First-principles data

At the r²SCAN level, the (11-20) face of HgPSb (#156) (9.6-Å-thick slab) shows an E_vac − E_VBM of 4.8 eV.

At the MACE-MPA-0 (machine-learned potential) level, Cd2GeO6Si (#146) shows a volume of 11 A^3/atom.

At the PET-OMat-S (machine-learned potential) level, a neutral silicon monovacancy (site 5 of 6) in GeSi6Sn (#156) (relative to the pure elements, supercell of 32 atoms) shows a formation energy of 1.7 eV.

According to r²SCAN, the (010) face of B2Ba2MnO6 (#12) (8.0-Å-thick slab) (remark: not the ground state) has an E_vac − E_VBM of 4.2 eV.

At the r²SCAN level, an aluminum substitutional on magnesium (site 3 of 3) in Mg5Pd4Sn (#123) (1/20 substitution) shows a density of states within about 0.4 eV of the Fermi energy of 0.302 states/eV per atom.

At the r2SCAN-L level, Ti substituting for V in HfVGa (Imma) (1 in 12) (remark: doubtful: it includes the strain energy of another functional's geometry) shows a substitutional energy of 0.0 eV.

At the PBEsol level, a nickel substitutional on palladium (site 3 of 3) in Au2CuPd5 (#55) (1/20 substitution) (remark: doubtful) shows a net magnetic moment of the simulation cell (spin only) of 0.889 Bohr magnetons.

According to HSE06, the (110) face of Fe4MnNi5 (#83) (11.7-Å-thick slab) has a work function Φ of 3.9 eV.

According to r2SCAN-L, Rb2CdZnF6 (Fm-3m) has a median photon energy of the optical transitions of 14.33 eV.

At the r2SCAN+rVV10 level, a copper substitutional on cobalt in C15 Co2Ti (#227) (1/16 substitution) shows a density of states within about 0.4 eV of the Fermi energy of 1.297 states/eV per atom.

According to vdW-DF2, the (010) face of Ir5Ta (#65) (5.8-Å-thick slab) has a surface energy γ of 1.9 J m⁻².

At the PBEsol level, Al3Co2Cu3Ir (#42) shows a heat of formation of -0.3 eV atom⁻¹.

At the LDA level, the (110) face of FLa2NSe (#12) (15.1-Å-thick slab) (remark: doubtful: it includes the strain energy of another functional's geometry) shows a surface energy γ of 1.0 J m⁻².

According to HSE06, the (11-20) face of As2Cd2KRb (#164) (4.5-Å-thick slab) has a nearest-neighbor distance averaged over all atoms of 2.822 Å, a z_max − z_min of the slab's atomic positions of 6.322 Å and a shortest interatomic distance of 2.517 Å.

At the r²SCAN level, Ba2Ga2Ge2PbPt2Sn (#5) shows a computed electronic band gap of 0.0 eV.

According to PBEsol, Ni8Pt (#139) has a softest optical mode frequency at q = 0 (negative if unstable) of 141.0 1/cm.